DFT results

According to r²SCAN+rVV10, a rearranged form of amorphous Ta2O5 with OH, after adsorbing 0.8 HF per nm² (1.27 nm² cell) (remark: one patch of a glass that a learned potential made) has a number of back bonds broken in the simulation cell of 0.0.
According to LAK on r²SCAN geometries, an O atom (bonded to 2 In, 1 Ga and 1 Zn at 1.91 to 2.53 Å) in amorphous InGaZnO_x (In/Ga/Zn molar ratio 2/1/1) (defect-free, quenched sample 1) (remark: such values missed their lab check; a learned potential made the glass) has a ¹⁷O C_Q of 4.18 MHz.
At the LAK on r²SCAN geometries level, an O atom (bonded to 4 In at 2.14 to 2.28 Å) in amorphous InGaZnO_x (In/Ga/Zn molar ratio 4/2/3) (defect-free, quenched sample 4) (remark: such values missed their lab check; a learned potential made the glass) shows a ¹⁷O C_Q of 2.07 MHz.
According to LAK on r²SCAN geometries, an In atom (neighbours O at 2.08, 2.09, 2.11, 2.24 and 2.28 Å; nearest metal Zn at 3.07 Å; 4.08 Å from the defect) at interstitial H (charge 0; as H on metal; nearest metals Zn at 1.6 Å, Zn at 2.1 Å, Zn at 2.8 Å, Zn at 3.2 Å and In at 3.3 Å) in amorphous InGaZnO_x (In/Ga/Zn molar ratio 1/1/2) (remark: a learned potential made the glass; the structure isn't a minimum in HSE06; this form is never the stable one in HSE06) has an integrated s spin density within the atom's PAW sphere of -0.001 electrons, a p-orbital spin population in the atom's PAW sphere of -0.001 electrons and an on-site d spin population (PAW sphere) of 0.001 electrons.
According to r²SCAN+rVV10, the band of the Si-O stretch of OH bonded to Si (mixed with the motion of the slab's own bonds; bend of OH bonded to Si; the highest in wavenumber of 3 such; one mode per cell) at the reacting site after the step O-H* + Si(nPr)(OMe)3 → O-Si(nPr)(OMe)2* + MeOH on α-cristobalite SiO2(101) with a single-silanol density of 4.9 nm⁻² (1.6 nm² cell) (remark: not checked against measurements; the product may have lower forms) has an infrared intensity per cell for polarization perpendicular to the surface of 13 km/mol.
According to transition-state theory on rev-vdW-DF2//r²SCAN+rVV10, the reaction [C4H9S]* + Ru(EtCp)2 → EtCp* + [C4H9S]Ru(EtCp) (Ru(EtCp)2 = bis(ethylcyclopentadienyl)ruthenium) at a full inhibitor layer of butanethiol (bound by BuSH + OH* → C4H9S* + H2O; 5.7 per nm²) on model of the native oxide film on cobalt, wurtzite CoO(0001) with bridging OH at a surface density of 5.7 nm⁻² (1.40 nm² cell, gas at 10 Pa) (remark: not checked against measurements; a structure isn't fully relaxed; from a constrained structure, not a true saddle; the final products' energy is unknown; this method nearly closes the oxide's gap; with estimated vibrations) has a log10 of the site-normalized net reaction rate in s⁻¹ at 150 °C, with competing channels neglected of -113.3, a log10 of the site-normalized net reaction rate in s⁻¹ at 250 °C, with competing channels neglected of -91.9 and a log10 of the site-normalized net reaction rate in s⁻¹ at 350 °C, with competing channels neglected of -77.3.
According to RPBE//rev-vdW-DF2, the reaction CHNH2* → CNH2* + H* on Ru(0001) (remark: not checked against measurements) has a reaction energy for separately adsorbed reactants and products of -0.55 eV.
According to PBE0-D3(BJ), the gas-phase reaction Hf(NMe2)3(OtBu) → Hf(NMe2)3(OH) + Me2C=CH2 (remark: not checked against measurements) has an enthalpy of activation at 298 K (one step) of 249.1 kJ/mol and a single-step entropy of activation, ΔS‡, at 298 K and 1 bar of 0 J/(mol K).
At the ωB97M-V//r²SCAN+rVV10 level, the reaction Ga(OiPr)2* + F* → Ga vacancy + GaF(OiPr)2(g) at a top Ga atom (originally bonded to 3 F and 2 O) on fluorinated β-Ga2O3(010), with 11.6 F per nm² (1.37 nm² cell) (remark: not checked against measurements; a state may be metastable; the surface is metastable, as it has a lower form) shows a desorption energy of the etching product of 5.93 eV.
At the RPBE//r²SCAN+rVV10 level, the reaction Hf(NEtMe)4 → Hf(NEtMe)3* + NEtMe* (Hf(NEtMe)4 = tetrakis(ethylmethylamido)hafnium) on bare Mo(110) (1.12 nm² cell) (remark: not checked against measurements) shows a ΔE, separated reactants → adsorbed products, annealed surface of 0.56 eV.
At the scalar-relativistic LDA level, an isolated pair of neutral Pd and Ir atoms (lowest electronic state found, head-on collision, by centre-of-mass energy) (remark: not checked against measurements; lacks spin-orbit coupling, which matters here) shows a turning-point distance for a collision energy of 1 eV of 1.791 Å, a turning-point distance for a collision energy of 3 eV of 1.731 Å, a turning-point distance for a collision energy of 10 eV of 1.603 Å, a turning-point distance for a collision energy of 30 eV of 1.424 Å and a turning-point distance for a collision energy of 100 eV of 1.187 Å.
According to ωB97M-V//ωB97X-D3(BJ), gaseous NiCl2(thf) (name: dichloro(tetrahydrofuran)nickel) (remark: not checked against measurements) has a first vertical ionization energy of 10.10 eV, a vertical electron affinity (VEA) of 1.80 eV, an adiabatic electron affinity (AEA) of 2.07 eV and an anion vertical detachment energy of 2.39 eV.
According to LAK with a full core hole on r²SCAN geometries, an O atom (neighbours Ga at 1.83 Å (which has 4 O), Zn at 1.93 Å (4 O), In at 2.10 Å (5 O)) in a-InGaZnO4 cooled at a rate of 270 × 10¹² K/s (defect-free, quenched sample 1, 1 eV broadening, energy scale calibrated to ZnO's measured peak) (remark: not checked against measurements; a learned potential made the glass) has an O K-edge XAS peak cross-section (1st of 2 peaks) of 0.91 Mb and a X-ray absorption cross-section σ at the 2nd of 2 O K-edge peaks of 1.02 Mb.
At the ωB97M(2)//PBE0-D3(BJ) level, the gas-phase reaction Sb(vinyl)3 → SbH(vinyl)2 + C2H2 (remark: not checked against measurements) shows an enthalpy of activation at 298 K (one step) of 310.7 kJ/mol.
According to rev-vdW-DF2//r²SCAN+rVV10, the reaction O-[C3H9Si]* + Ru(EtCp)2 → O-Ru(EtCp)* + [C3H9Si]EtCp (Ru(EtCp)2 = bis(ethylcyclopentadienyl)ruthenium) at a full inhibitor layer of (dimethylamino)trimethylsilane (bound by SiMe3(NMe2) + H* → SiC3H9* + C2H7N; 2.7 per nm²), less one molecule per cell, on a-Al2O3 with an OH site density of 7.2 sites/nm² (1.11 nm² cell) (remark: not checked against measurements; one patch of a glass that a learned potential made; the slab has a lower form) has a transition-state level, with the zero of energy at the separated reactants of 2.73 eV, an activation energy Ea referenced to the adsorbed state of 3.57 eV, a final-state energy with products adsorbed, relative to reactants at infinite separation of 2.47 eV and an energy of the separated products relative to the separated reactants of 3.31 eV.
According to optB88-vdW//r²SCAN+rVV10, the reaction H2 → H* + H* on clean platinum (111) surface (1.07 nm² cell) (remark: not checked against measurements; its electronic state is in doubt) has a final-state energy with products adsorbed, relative to reactants at infinite separation of -0.69 eV.
At the r²SCAN with HSE06 band edges level, Si on N's site in wurtzite AlN (space group P63mc) (remark: may be too deep; the host's gap may be too narrow; this method missed its lab check) shows a charge-state transition level (2+/+) referenced to the VBM of 1.75 eV and a charge-state transition level (2+/+) under the CBM of 3.84 eV.
At the transition-state theory on ωB97M(2)//PBE0-D3(BJ) level, the gas-phase reaction GaH2(vinyl) → GaH + C2H4 (remark: not checked against measurements) shows a log10(k∞/s⁻¹) at 200 °C of -15.9, a log10(k∞/s⁻¹) at 300 °C of -10.8 and a log10(k∞/s⁻¹) at 400 °C of -7.2.
At the HSE06 level, Mo_Al in yttrium aluminum garnet (YAG) (on the 16a site with 6 O neighbours at a mean 1.92 Å) (remark: this charge state isn't settled) shows a nearest-neighbour Mo–O distance, charge state +3 of 1.89 Å, a Δr(Mo) from the lattice site, q = +3 of 0.00 Å, a nearest-neighbour Mo–O distance, charge state +2 of 1.93 Å, a Δr(Mo) from the lattice site, q = +2 of 0.00 Å, a nearest-neighbour Mo–O distance, charge state +1 of 1.99 Å and a Δr(Mo) from the lattice site, q = +1 of 0.00 Å.
According to RPBE//rev-vdW-DF2, Al(N(CH3)2)2Cl on Al/Ni-terminated NiAl(110) (remark: the same calculation in rev-vdW-DF2 missed its lab check on binding energies) has a ΔG_ads (harmonic approximation, 200 °C, 10 Pa) of 0.54 eV, a ΔG_ads (harmonic approximation, 300 °C, 10 Pa) of 0.86 eV and a ΔG_ads (harmonic approximation, 400 °C, 10 Pa) of 1.18 eV.
At the r²SCAN-D4//PBE0-D3(BJ) level, the gas-phase reaction MoCl5Br → MoCl5 + Br shows a bond dissociation enthalpy (BDE) at 298 K of 106.5 kJ/mol.
According to scalar-relativistic r²SCAN, an isolated neutral Kr–Mo atom pair (lowest electronic state found, relative to the separate atoms) (remark: not checked against measurements) has a two-body interaction energy at 0.7 Å separation of 737.7 eV, a two-body interaction energy at 0.8 Å separation of 464.8 eV, a two-body interaction energy at 0.9 Å separation of 300.5 eV, a two-body interaction energy at 1 Å separation of 195.9 eV, a two-body interaction energy at 1.1 Å separation of 129.4 eV and a two-body interaction energy at 1.2 Å separation of 86.20 eV.
At the RPBE level, a Ta monomer on Cu(100) (remark: the same calculation in r2SCAN+rVV10 missed its lab check on barriers; functionals disagree on its spin) shows an Ea for hopping along the fast-diffusion direction of 0.719 eV and an Ea (exchange mechanism, adatom with surface atom) of 0.430 eV.
According to ωB97X-D3(BJ), gaseous Te(vinyl)⁻ (singlet, anion of: vinyltellurium) has a zero-point energy correction of 1.116 eV, a lowest harmonic vibrational wavenumber of 297 cm^-1 and a highest harmonic vibrational frequency of 3194 cm^-1.